First-principles data

At the r²SCAN with half a core hole level, an O atom (of a hydroxyl; neighbours Ga at 1.88 Å (which has 4 O), Zn at 2.09 Å (4 O), Zn at 2.12 Å (5 O); H at 0.976 Å; 0.98 Å from the defect) at interstitial H (charge +1; as a hydroxyl; nearest metals Ga at 2.3 Å, Zn at 2.6 Å, Zn at 2.7 Å, Ga at 2.9 Å and In at 3.1 Å) in underdense amorphous InGaZnO4 of density 5.53 g/cm³ (1 eV smearing, energy calibration from the experimental ZnO peak position) (remark: such values missed their lab check; a learned potential made the glass) shows an onset of the O K-edge absorption (where the cross-section reaches 0.25 Mb) of 534.97 eV, a centroid of the O K-edge absorption (over 528 to 548 eV) of 540.21 eV and a peak energy of the O K-edge absorption (the only peak) of 539.5 eV. According to r²SCAN with half a core hole, an O atom (neighbours In at 2.09 Å (which has 5 O), In at 2.15 Å (6 O), Ga at 2.16 Å (5 O), In at 2.38 Å (6 O)) in amorphous In-Ga mixed oxide with a molar In-to-Ga ratio of 3:1 (melt-quench model no. 4, without defects, 1 eV smearing, energy calibration from the experimental ZnO peak position) (remark: such values missed their lab check; a learned potential made the glass) has an onset of the O K-edge absorption (where the cross-section reaches 0.25 Mb) of 531.31 eV, a centroid of the O K-edge absorption (over 528 to 548 eV) of 538.32 eV, a peak energy of the O K-edge absorption (1st of 2 peaks) of 533.2 eV and a peak energy of the O K-edge absorption (2nd of 2 peaks) of 538.5 eV.